Computed values

Cd₂SiO₄ (space group Fddd, No. 70) by r2SCAN+rVV10 → shear modulus G 46 GPa, modulus of elasticity 124 GPa
CaAs₂O₆ (space group P3̄1m, No. 162) by PBE → shear modulus G 63.2 GPa, modulus of elasticity 160 GPa
GdNiAl (space group P-62m) by r2SCAN → shear modulus G 39 GPa, modulus of elasticity 102 GPa
GdHfRu6B4 (space group Pmmm) by r2SCAN → shear modulus G 109 GPa, modulus of elasticity 285 GPa